Calculated properties

When interstitial gallium (Ga(i)) diffusion in TiN (titanium mononitride) in No. 225 is calculated with PBEsol on r2SCAN geometries (remark: not checked against measurements), the migration barrier (in all three dimensions) is 1.43 eV and the solution energy at the highest saddle (against bulk Ga) is 11.79 eV.

We ran r2SCAN + T-matrix and Boltzmann transport on manganese in an interstitial position (Mn(i)) in zinc-blende gallium(III) arsenide (defect charge +2, spin moment 5 μB, concentration 1·10²⁰ cm⁻³, neglecting scattering by free electrons and holes) (remark: this method missed its lab check on dopants that give free carriers; the defect's scattering is probably a little low; leaves out scattering by the defect's spin or reorientation) and found that its lattice thermal conductivity at 300 K (free paths limited by boundaries to 20 nm) is 5.75 W/(m K), its lattice thermal conductivity at 300 K (free paths limited by boundaries to 100 nm) is 11.7 W/(m K) and its lattice thermal conductivity at 300 K (free paths limited by boundaries to 1000 nm) is 21.2 W/(m K).